tetragonal Nb2Ag [P4/nmm]; DFT (LDA); DOS near EF (about ±0.4 eV): 0.871 states/eV per atom
tetragonal VSn [I4/mmm]; HSE03; DOS near EF (about ±0.4 eV): 0.524 states/eV per atom
Nb5Mo3C4 [Cm]; SG4; DOS near EF (about ±0.4 eV): 0.424 states/eV per atom; mixing energy relative to Mo2C and Nb2C in the P-3m1 structure: -29.62 meV atom⁻¹
orthorhombic NbCrMo [Imma]; DFT-PBEsol; DOS near EF (about ±0.4 eV): 1.142 states/eV per atom; Hill shear modulus: 47.82 GPa; E_VRH: 134.5 GPa; maximum phonon frequency at Γ (simulation cell): 388.5 1/cm; mixing energy relative to NbCr2 and NbMo2 in the Fd-3m structure: 28.21 meV atom⁻¹; Poisson's ratio (Voigt–Reuss–Hill average): 0.406
monoclinic ZrIr2Co [C2/m]; DFT-r2SCAN (remark: doubtful: the cells may be in different spin or electronic states, so their differences needn't come from the stated change); DOS near EF (about ±0.4 eV): 0.875 states/eV per atom
tetragonal Mg2ZnCdIn2 [P-4m2]; optB88-vdW; DOS near EF (about ±0.4 eV): 0.352 states/eV per atom
trigonal MoSi5C6 [P3m1]; DFT-HSE06; DOS near EF (about ±0.4 eV): 0.110 states/eV per atom
orthorhombic Zr2Ta3Al [Cmmm]; AM05; DOS near EF (about ±0.4 eV): 1.159 states/eV per atom
FeMnPt3Ni4 [Imm2]; DFT-HSE06; DOS near EF (about ±0.4 eV): 0.317 states/eV per atom; spin polarisation in the vicinity of the Fermi level: -29.98 %; largest single-site spin moment (m_max): 4.213 Bohr magnetons
Sr3Ca3Ag4Zn2 [C2/m]; rev-vdW-DF2; DOS near EF (about ±0.4 eV): 0.738 states/eV per atom
rhombohedral SrAuO2 [R-3m]; HSE03 (remark: doubtful: the cell isn't fully relaxed); DOS near EF (about ±0.4 eV): 0.935 states/eV per atom
monoclinic BaCa3Ag4Sn4 [C2]; rev-vdW-DF2; DOS near EF (about ±0.4 eV): 0.336 states/eV per atom